DFT results

We ran r2SCAN+rVV10 with HSE06 band edges on Ga2O3(0001) (R-3c) on LaAsTe(100) (Pnma) and found that its valence offset (film less substrate) is -4.33 eV and its conduction offset (film less substrate) is -0.15 eV.

When GaSe(0001) (P-6m2) on TlSbTe2(0001) (R-3m) is calculated with r2SCAN+rVV10 with HSE06 band edges, the valence offset (film less substrate) is -1.62 eV.

We ran r2SCAN+rVV10 with HSE06 band edges on Ca2AsI(10-11) (R-3m) on ZnSnP2(110) (I-42d) and found that its valence offset (film less substrate) is -0.16 eV and its conduction offset (film less substrate) is 0.23 eV.

When SnO(001) (P4/nmm) on AlInAs2(001) (P-4m2) [zincblende (100)] is calculated with r2SCAN+rVV10 with HSE06 band edges, the valence offset (film less substrate) is 0.03 eV and the conduction offset (film less substrate) is -1.13 eV.

We ran r2SCAN+rVV10 with HSE06 band edges on Bi2TeO6(110) (Cmce) on Nd2O2S(0001) (P-3m1) (remark: 4f levels left out) and found that its valence offset (film less substrate) is -1.14 eV and its conduction offset (film less substrate) is -2.07 eV.

When Sc2Si2O7(010) (C2/m) on PbS(111) (Fm-3m) is calculated with r2SCAN+rVV10 with HSE06 band edges, the valence offset (film less substrate) is -3.55 eV.

When InP(111)B (F-43m) on GaGeTe(0001) (R-3m) is calculated with r2SCAN+rVV10 with HSE06 band edges, the valence offset (film less substrate) is -0.65 eV and the conduction offset (film less substrate) is -0.07 eV.

We ran r2SCAN+rVV10 with HSE06 band edges on Al2O3(100) (C2/m) on BaTiO3(11-20) (R3m) and found that its valence offset (film less substrate) is 0.57 eV and its conduction offset (film less substrate) is 3.54 eV.

When F-43m BeSe(110) on P63/mmc InSe(0001) is calculated with r2SCAN+rVV10 with HSE06 band edges, the valence offset (film less substrate) is -0.57 eV and the conduction offset (film less substrate) is 1.64 eV.

When Cu2SiSe3(010) (Cc) on ScPtSb(110) (F-43m) is calculated with r2SCAN+rVV10 with HSE06 band edges, the valence offset (film less substrate) is -0.83 eV and the conduction offset (film less substrate) is -0.20 eV.

When HfS2(0001) (P-3m1) on Si2N2O(110) (Cmc2_1) is calculated with r2SCAN+rVV10 with HSE06 band edges, the valence offset (film less substrate) is 0.09 eV and the conduction offset (film less substrate) is -4.71 eV.

We ran r2SCAN+rVV10 with HSE06 band edges on Imma Zn2SnO4(010) [spinel (110)] on F-43m GaSb(110) and found that its valence offset (film less substrate) is -2.92 eV and its conduction offset (film less substrate) is -0.71 eV.

We ran r2SCAN+rVV10 with HSE06 band edges on GeSe(001) (Pnma) on CaHI(001) (P4/nmm) and found that its valence offset (film less substrate) is 1.88 eV and its conduction offset (film less substrate) is -0.70 eV.

We ran r2SCAN+rVV10 with HSE06 band edges on LaAlO3(01-12) (R-3c) on SrTiO3(100) (Pm-3m), lattice match 3 (remark: this method missed its lab check) and found that its valence offset (film less substrate) is 0.32 eV and its conduction offset (film less substrate) is 2.23 eV. Experimentally, the interface of SrTiO3 with LaAlO3 has a valence band offset of 0.15 eV (LaAlO3's edge is the higher).

We ran r2SCAN+rVV10 with HSE06 band edges on GaSb(110) (F-43m) on InGaSb2(112) (P-4m2) [zincblende (110)], lattice match 2 (remark: not checked against measurements) and found that its valence offset (film less substrate) is -0.08 eV and its conduction offset (film less substrate) is 0.42 eV.

We ran r2SCAN+rVV10 with HSE06 band edges on Ca3WO6(10-1) (P2_1/c) on CdTe(110) (F-43m) and found that its valence offset (film less substrate) is -2.61 eV and its conduction offset (film less substrate) is 0.71 eV.

When C2/c Ta2O5(100) on Pcca BiGaO3(010) is calculated with r2SCAN+rVV10 with HSE06 band edges, the valence offset (film less substrate) is -3.29 eV and the conduction offset (film less substrate) is -1.55 eV.

When Cm AlGa3N4(010) [wurtzite (11-20)] on Cmc21 Bi2SiO5(100) is calculated with r2SCAN+rVV10 with HSE06 band edges, the valence offset (film less substrate) is 0.70 eV.

When CdSnP2(100) (I-42d) on ZnGa2O4(100) (Fd-3m) is calculated with r2SCAN+rVV10 with HSE06 band edges, the valence offset (film less substrate) is 2.56 eV and the conduction offset (film less substrate) is -0.66 eV.

When Fm-3m CaS(100) on C2/m Gd3BiO3(100) is calculated with r2SCAN+rVV10 with HSE06 band edges (remark: 4f levels left out), the valence offset (film less substrate) is -3.25 eV and the conduction offset (film less substrate) is -0.48 eV.

When BaTe3(001) (P-42_1m) on ZnS(100) (F-43m) is calculated with r2SCAN+rVV10 with HSE06 band edges, the valence offset (film less substrate) is 0.74 eV and the conduction offset (film less substrate) is -1.28 eV.

When ZrGeO4(001) (I4_1/a) on MgSb2O6(100) (P4_2/mnm) is calculated with r2SCAN+rVV10 with HSE06 band edges, the valence offset (film less substrate) is 0.28 eV and the conduction offset (film less substrate) is 2.83 eV.

We ran r2SCAN+rVV10 with HSE06 band edges on InBO3(10-14) (R-3c) on SiO2(100) (I-42d) and found that its valence offset (film less substrate) is 0.54 eV and its conduction offset (film less substrate) is -2.52 eV.

When YNiSb(110) (F-43m) on IrAs3(110) (Im-3) is calculated with r2SCAN+rVV10 with HSE06 band edges, the valence offset (film less substrate) is -0.47 eV and the conduction offset (film less substrate) is -0.80 eV.